Computed values

We ran transition-state theory on r2SCAN+rVV10 on H2 adsorbed on a-HfO2 surface terminated by OH (6.7 nm⁻²), with Ru(PhEt)(Et-chd) anchored through Ru to the O of a surface O-H group whose H has moved to the Et-chd ligand (A = 1.19 nm², P = 10 Pa) (remark: not checked against measurements; one patch of a glass that a learned potential made; the precursor's own reaction is doubtful) and found that its log10 of the equilibrium site occupancy (fraction of sites) by the intact molecule at 250 °C, neglecting reactions is -7.7. We ran transition-state theory on optB88-vdW//r2SCAN+rVV10 on diethylzinc adsorbed on a full inhibitor layer of butanethiol (bound by BuSH → C4H9S* + ½ H2; 5.6 per nm²) on clean TiN(100) (A = 1.78 nm², P = 10 Pa) (remark: not checked against measurements; its electronic state is in doubt; the reference layer relaxed to a lower form; with estimated vibrations) and found that its log10 of the equilibrium site occupancy (fraction of sites) by the intact molecule at 250 °C, neglecting reactions is -9.1. When the reaction O-[C5H10F3Si]* + Ru(EtCp)2 → O-Ru(EtCp)* + [C5H10F3Si]EtCp (Ru(EtCp)2 = bis(ethylcyclopentadienyl)ruthenium) at a full inhibitor layer of (dimethylamino)dimethyl(3,3,3-trifluoropropyl)silane (bound by SiMe2(C2H4CF3)(NMe2) + H* → SiC5H10F3* + C2H7N; 2.1 per nm²) on amorphous SiO2 with 4.1 OH/nm² (in-plane cell area 1.45 nm²) is calculated with r2SCAN+rVV10 (remark: not checked against measurements; a higher saddle may lie on the way; one patch of a glass that a learned potential made; the slab has a lower form), the transition-state energy relative to the separated reactants is 2.74 eV and the E_a from the adsorbed state is 3.55 eV. When (cyclopentadienyl)tris(dimethylamido)hafnium adsorbed on a full inhibitor layer of 1-octanethiol (bound by OctSH → C8H17S* + ½ H2; 5.7 per nm²), less one molecule per cell, on Ru(0001) (clean surface) (A = 1.57 nm², P = 10 Pa) is calculated with transition-state theory on optB88-vdW//r2SCAN+rVV10 (remark: not checked against measurements; the reference layer relaxed to a lower form; with estimated vibrations), the log10 of the equilibrium site occupancy (fraction of sites) by the intact molecule at 250 °C, neglecting reactions is -8.3. We ran rev-vdW-DF2//r2SCAN+rVV10 on the reaction MoF6 → MoF4* + F* + F* at a full inhibitor layer of aniline (bound by aniline → C6H6N* + ½ H2; 2.6 per nm²) on bare Mo(110) (1.54 nm² cell) (remark: not checked against measurements; the inhibitors move aside, over an unknown barrier) and found that its transition-state energy relative to the separated reactants is -0.38 eV and its reaction energy to the adsorbed products, relative to the separated reactants is -1.79 eV. We ran transition-state theory on rev-vdW-DF2//r2SCAN+rVV10 on the reaction C2H5O* + H2 → EtOH + H* at a full inhibitor layer of ethanol (bound by EtOH + OH* → C2H5O* + H2O; 5.7 per nm²) on wz-CoO(0001) with 5.7 bridging OH nm⁻², as a model of the native oxide on cobalt (A = 1.40 nm², P = 10 Pa) (remark: r2SCAN+rVV10 missed its lab check on layers' densities and losses; includes a rearrangement of the surface; the reference surface relaxed to a lower form; this method nearly closes the oxide's gap) and found that its Arrhenius E_a of the reaction from the adsorbed state at 250 °C is 0.53 eV and its decadic logarithm of the rate coefficient in s⁻¹ for reaction out of the adsorbed state at 250 °C is 6.2. We ran transition-state theory on r2SCAN+rVV10 on the reaction O-H* + Ru(tmm)(CO)3 → O-Ru(CO)3(tmm·H)* (Ru(tmm)(CO)3 = tricarbonyl(trimethylenemethane)ruthenium) at a full inhibitor layer of pyridine (bound by pyridine → C5H4N* + H*; 2.0 per nm²) on OH-terminated a-MoO3 (4.1 OH/nm²) as a model for molybdenum native oxide (A = 1.46 nm², P = 10 Pa) (remark: not checked against measurements; a structure isn't fully relaxed; from a constrained structure, not a true saddle; one patch of a glass that a learned potential made; with estimated vibrations) and found that its Arrhenius E_a of the reaction from the adsorbed state at 250 °C is 0.95 eV, its log10(ν / s⁻¹) of the reaction out of the adsorbed state at 250 °C is 13.2, its decadic logarithm of the rate coefficient in s⁻¹ for reaction out of the adsorbed state at 250 °C is 4.0 and its log10 of the forward rate per site in s⁻¹ at 250 °C, ignoring the reverse reaction is -1.9. When tricarbonyl(2,3-dimethylbutadiene)ruthenium adsorbed on clean NiAl(110) (in-plane cell area 0.92 nm²) is calculated with transition-state theory on r2SCAN+rVV10 (remark: not checked against measurements; the adsorbed molecule has a nearly broken bond), the activation energy for molecular desorption from the Arrhenius equation at 250 °C is 1.62 eV, the log10 A (s⁻¹), molecular desorption, 250 °C is 19.9, the log10 of the molecular desorption rate constant in s⁻¹ at 150 °C is 0.6, the log10 of the molecular desorption rate constant in s⁻¹ at 250 °C is 4.3, the log10 of the molecular desorption rate constant in s⁻¹ at 350 °C is 6.8 and the log10 of the molecular desorption rate constant in s⁻¹ at 450 °C is 8.6.